First-principles data

With DFT (PBEsol), we obtain for Co2Mg11 [I-43m] (remark: doubtful) a DOS near E_F (about ±0.4 eV) of 0.544 states/eV per atom.

With DFT-LDA, we obtain for RhCo [P3m1] a DOS near E_F (about ±0.4 eV) of 1.370 states/eV per atom, a spin polarization P close to the Fermi level of 0.71 % and a highest spin moment of any atom of 1.683 μB.

With rSCAN, we obtain for Y2CoAl8 [P4/mmm] (at a pressure of 15 GPa) a DOS near E_F (about ±0.4 eV) of 0.269 states/eV per atom.

Calculations on ZrSi5C4Ge2 [Pmm2] with DFT (PBEsol) (remark: doubtful: the average over energy may be far from the value at the Fermi level itself, and can even change the other way) yield a DOS near E_F (about ±0.4 eV) of 0.201 states/eV per atom.

With DFT-LDA, we obtain for NbRu2IrO8 [Cmm2] (+2% uniaxial strain along [001], other dimensions held) a DOS near E_F (about ±0.4 eV) of 0.485 states/eV per atom, an energy relative to the unstrained structure of 5.293 meV atom⁻¹ and a uniaxial tensile stress (negative in compression) of 8.751 GPa.

With LAK, we obtain for Lu2Ru2GeSi [Pmn21] a DOS near E_F (about ±0.4 eV) of 0.606 states/eV per atom.

Calculations on ordered TiGe0.5Si1.5 [P2/c] (+2% biaxial strain parallel to (001)) with DFT (PBEsol) yield a DOS near E_F (about ±0.4 eV) of 0.356 states/eV per atom, an energy relative to the unstrained structure of 11.08 meV atom⁻¹ and a mean in-plane normal stress in the tension-positive convention of 5.957 GPa.

Calculations on W2GeSi3 [C2/m] with DFT (PBE) yield a DOS near E_F (about ±0.4 eV) of 0.156 states/eV per atom.

With DFT-LDA, we obtain for SnGe3Si2P8 [Pm] a DOS near E_F (about ±0.4 eV) of 0.193 states/eV per atom.

Calculations on Hf3NbS8 [P2/m] (uniaxial strain ε = +3% along [010]) with DFT-LDA (remark: doubtful) yield a DOS near E_F (about ±0.4 eV) of 0.272 states/eV per atom.

With r2SCAN meta-GGA, we obtain for RuCoNi2Si8 [P2/m] a DOS near E_F (about ±0.4 eV) of 0.263 states/eV per atom.

Calculations on HfSTe [P3m1] with DFT-LDA yield a DOS near E_F (about ±0.4 eV) of 0.236 states/eV per atom.